First-principles data

InGaZnO4 in the amorphous state, 12 O atoms (those within 4 Å of the defect) at an O vacancy (charge +2; the missing O was bonded to 3 In and 1 Zn; nearest metals Zn at 1.7 Å, In at 2.2 Å, In at 2.3 Å, Ga at 3.1 Å and Ga at 3.3 Å)
functional: DFT-r2SCAN
remark: not checked against measurements; a learned potential made the glass; includes a lasting rearrangement of the glass; without the cell's charged background, about 0.2 eV higher per unit of positive charge
mean O 1s binding energy shift in the initial-state approximation, relative to the same atoms without the defect: -0.05 eV

a free-standing (-111) film of 5 cation layers cut from monoclinic (P21/c) HfO2, with 2 × (O replaced by NH) on each face per 44 Å² cell
functional: one-shot HSE06 on r2SCAN+rVV10 orbitals and geometries
remark: not checked against measurements; sensitive to the arrangement of H; the k-mesh can miss a band edge
IP (average of both sides): 6.22 eV
mean of the top- and bottom-surface EAs: 1.10 eV
calculated band gap (counting any surface states): 5.13 eV